Calculated properties

HfZrO4 [I41/a], (110) surface, 7.1 Å film by LDA → electron affinity 2.6 eV
orthorhombic Si4 Ta1 Ti1 [Amm2, #38] by LDA → density of electronic states g(E) within roughly 0.4 eV on either side of the Fermi level 0.412 states/eV per atom
rhombohedral ordered In<sub>0.5</sub>Ga<sub>0.5</sub>Se [R3m, #160], selenium-site phosphorus (next to 3 In), 1/14 substitution by PBEsol+D3 (remark: doubtful: it includes the strain energy of another functional's geometry) → substitutional energy 1.5 eV
wolframite-type InTaO<sub>4</sub>(001), film thickness 10.4 Å by HSE06@PBE → calculated direct gap E<sub>g</sub>,dir 4.502 eV
Sn3GeO8 [P2], Ga substituting for Sn (site 1 of 3), 1 in 6 by r²SCAN → net spin magnetisation per cell 1 μB, maximum spin magnetic moment on a single atom 0.184 μB
TaN [P63/mmc], (10-10) surface, 7.5 Å film by SevenNet-0 (machine-learned potential) → γ<sub>surf</sub> 1.4 J/m2
pyrite-type PdSe<sub>2</sub>(001), film thickness 12.7 Å by PBEsol → mean nearest-neighbour (NN) spacing 2.459 Å, slab thickness between the outermost nuclei 10.83 Å, closest atom–atom distance 2.400 Å
rhombohedral ordered SnS<sub>1.75</sub>Se<sub>0.25</sub> [R3m, #160], tin-site gallium (next to 6 S), 1/8 substitution by PBE → calculated energy of the lowest unoccupied state relative to the highest occupied state 0.000 eV
Al5P4As [Imm2], (100) surface, 7.8 Å film by PBE+D3(BJ) → calculated direct gap E<sub>g</sub>,dir 1.475 eV
orthorhombic Nb1 S4 V1 [Cmmm, #65] by RPBE (remark: doubtful: it includes the strain energy of another functional's geometry) → ΔH<sub>f</sub> -0.6 eV atom⁻¹
Mg2ZnO3 [Immm], (001) surface, 4.5 Å film by rigid-ion Morse (force field) → γ<sub>surf</sub> 2.0 J/m2
Br3 Cd1 Cl3 Ti1, atomically thin sheet by PBE (remark: doubtful: the cell and its end members may not have kept one structure) → mixing energy relative to isostructural CdTiCl<sub>6</sub> and CdTiBr<sub>6</sub> sheets -3.607 meV/atom
monoclinic Ag3 Cl4 Li1(100) [C2/m, #12], film thickness 12.8 Å by PBE → γ<sub>surf</sub> 0.2 J/m2
cubic Al1 Li2 Pd1 [F-43m, #216], aluminum-site zinc, 1/8 substitution by vdW-DF-cx → density of electronic states g(E) within roughly 0.4 eV on either side of the Fermi level 0.374 states/eV per atom
Ti2SiO6 [C2] by PET-OMAD-S (machine-learned potential) → atomic volume 18 Å³/atom
monoclinic Bi2 Sb4 Te9 [C2/m, #12], atomically thin sheet, 2 monolayers by LDA → electron affinity 4.6 eV
hexagonal As1 Br2 K1 Sn2(11-20) [P-6m2, #187], film thickness 8.3 Å by PBE → electron affinity 3.5 eV
monoclinic Ni3 Pd1 Si4(010) [P2<sub>1</sub>/m, #11], film thickness 6.8 Å by r²SCAN (remark: doubtful: it includes the strain energy of another functional's geometry) → γ<sub>surf</sub> 1.8 J/m2
trigonal ordered MoS<sub>1.25</sub>Se<sub>0.75</sub> [P3m1, #156], neutral selenium vacancy (site 3 of 3), 36-atom simulation cell, with respect to the elemental phases by LDA (remark: doubtful: it includes the strain energy of another functional's geometry) → ΔE<sub>f</sub> 2.8 eV
LaYCu2Sb4 [P4mm], neutral La vacancy, 32-atom cell by PBE → density of electronic states g(E) within roughly 0.4 eV on either side of the Fermi level 0.349 states/eV per atom
TaW3Se4Te4 [P3m1], neutral Te-on-Se antisite (site 1 of 4), 36-atom cell, from the pure elements by r2SCAN+rVV10 → ΔE<sub>f</sub> 0.6 eV
graphite (C) [P63/mmc], neutral C vacancy (site 2 of 2), 36-atom cell, from the pure elements by rVV10 → ΔE<sub>f</sub> 7.6 eV
trigonal ordered Mg<sub>0.5</sub>Zn<sub>0.5</sub>Se [P3m1, #156], neutral zinc vacancy, 36-atom simulation cell, with respect to the elemental phases by PBEsol (remark: doubtful: it includes the strain energy of another functional's geometry) → ΔE<sub>f</sub> 3.6 eV
Al2AsSb [P3m1], (11-20) surface, 8.4 Å film by HSE06@PBE → calculated direct gap E<sub>g</sub>,dir 1.898 eV
CuSn3O4 [P4mm], Ag substituting for Sn (site 3 of 3), 1 in 12 by LDA → density of electronic states g(E) within roughly 0.4 eV on either side of the Fermi level 0.252 states/eV per atom
rocksalt BaTe(110) [Fm-3m, #225], film thickness 19.7 Å by PBEsol → γ<sub>surf</sub> 0.6 J/m2
N1 Ti1(001), film thickness 8.4 Å by LDA → calculated band-gap energy 0.0 eV; vs experiment: bulk N1 Ti1 (rock-salt (B1), Fm-3m): band gap 0 eV (a metal, no gap)
orthorhombic C1 Mo1 N3 Ti3 [Amm2, #38], molybdenum-site tungsten, 1/4 substitution by PBEsol → cell parameter a 2.992 Å, length of lattice vector b 6.004 Å, c-axis lattice parameter 8.524 Å, average nearest-neighbor distance at the 6-coordinate dopant site 2.134 Å, change in average atomic volume 0.088 %
orthorhombic Sb1 Sn1 [Pmna, #53] by PBE+D3 (remark: doubtful: it includes the strain energy of another functional's geometry) → ΔH<sub>f</sub> 0.1 eV atom⁻¹
monoclinic O3 Si1 Zn1 [C2/m, #12] by HSE06@PBE → calculated band-gap energy 4.4 eV
Ti2TaVSi4 [Pmm2], Pb substituting for V, 1 in 4 by PBEsol → density of electronic states g(E) within roughly 0.4 eV on either side of the Fermi level 0.606 states/eV per atom
NbSe2, sheet, under +0.5% of biaxial strain in its plane by r²SCAN → work function Φ 5.7 eV